Calculated properties

At the optB88-vdW level, a neutral Se-site vacancy (site 1 of 6) in ordered In₀.₅Al₀.₅Se (space group Cm, monoclinic) (simulation box of 36 atoms) shows a calculated widest band gap in the vicinity of the Fermi level of 0.825 eV and a calculated HOMO-LUMO gap of 0.000 eV.